First-principles data

Q: What does r2SCAN+rVV10 give for a Si dangling bond with three Si back-bonds in the near-interface region of Si(001) covered by HfSiO₄ (0.5 Å into the Si from interface 2, the lower (001) face of Si against HfSiO4, total charge 0, reaction: Si• + H2O → Si-OH + H) (remark: one path at one site in one model; the released atom ends up bonded, not free; an end point may not be fully relaxed; more than one step, with one saddle converged; the path dips below its end; not checked against measurements)?
A: The activation energy for the reverse reaction, E_a,r is 1.07 eV.

Q: What does r2SCAN molecular dynamics give for the recoil ejection of F from the surface of Si₀.₅Ge₀.₅(100)-(2×1) with one H per dimer atom and 6.5 F per nm² substituted for H (kick along the outward normal to the F atom, which has 1 F-Si bond to the surface and is outermost, 1.22 nm² cell at 0 K, one trajectory after a recoil of 4.745 eV) (remark: may be off, as the trajectory didn't conserve energy well)?
A: The change in potential energy ΔU at t = 8.13 fs is 1.16 eV, the change in potential energy ΔU at t = 18.5 fs is 2.27 eV, the change in potential energy ΔU at t = 51.68 fs is 2.51 eV and the change in potential energy ΔU at t = 102.69 fs is 3.90 eV.

Task: estimate the DD-PBE0 on HSE06 geometries result for a pair made of a Zn-on-Ga substitution and a Zn-on-Ga substitution in gallium phosphide (charge -1, spin 1/2, about C2v symmetry, nucleus: Zn with 4 P at 2.35 to 2.39 Å, part of the defect, 2.39 Å from the atom with the most spin, mean of 2 alike) (remark: probably depends on the cell's size).
Answer: zinc-67 nuclear quadrupole coupling constant (NQCC) 9.62 MHz and spin-up minus spin-down electron count in the atom's Voronoi cell 0.031 electrons

Q: What does rev-vdW-DF2 give for an ordered monolayer of the amine C4H11N (R-NH2 → RNH2*, R = butyl) on clean Ni(111) single-crystal surface (5.5 molecules per nm², 2 per cell)?
A: The number of gauche dihedrals in the tail chains is 0 per cell, the mean molecule–substrate bond count is 1 per molecule and the average length of the bonds between the molecule's nitrogen and surface nickel is 2.06 Å.

Task: estimate the HSE06//r2SCAN+rVV10 result for the reaction O(surface) + 2 HF(g) → 2 F(surface) + H2O(g) on restructured fluorinated hexagonal-La₂O₃(0001) slab with F, after exchanging 3.3 O per nm² for 2 F each (1.20 nm² cell) (remark: not checked against measurements; a rebuilt layer, which a real surface needn't reach; the slab may be too thin).
Answer: mean differential reaction energy over the range from zero to this coverage -2.12 eV and mean ΔE_rxn from 2.5 nm⁻² up to this coverage -2.39 eV

Q: What does r2SCAN ΔSCF give for a pair made of substitutional Be and substitutional Ge in diamond (carbon) (charge 0, atom: Be with 6 C at 1.62 to 1.97 Å and 1 Ge at 1.98 Å, part of the defect) (remark: such values missed their lab check, which had only other elements; one k-point can split like atoms by about 0.3 eV; functionals differ on Be's initial-state shifts)?
A: The initial-state component of the Be 1s XPS chemical shift, referenced to beryllium substituting for carbon in the -2 charge state is 6.34 eV and the final-state relaxation contribution to the Be 1s BE shift (reference: Be on the C sublattice at charge -2) is -0.01 eV.

Q: What does HISS give for C on O's site in monoclinic ZrO2 in P21/c (on the O site with 3 Zr neighbours at a mean 2.09 Å, net spin 1 μB at charge +1 and 0 μB at charge 0, in a metastable form at charge 0) (remark: one charge is never the lowest (negative U); such values missed their lab check)?
A: The spectral width of the emission at T = 0 K (e⁻ capture, initial q = +1) is 0.56 eV.

Q: What does PBEsol on HSE06 geometries give for a pair made of a C-on-O substitution and a Cu interstitial in α-aluminum oxide in No. 167 (charge 0, spin 1/2, about C1 symmetry)?
A: The combined contribution of all aluminum atoms to the net spin magnetisation is 0.06 electrons, the combined contribution of all carbon atoms to the net spin magnetisation is 0.32 electrons, the combined contribution of all copper atoms to the net spin magnetisation is 0.36 electrons and the combined contribution of all oxygen atoms to the net spin magnetisation is 0.25 electrons.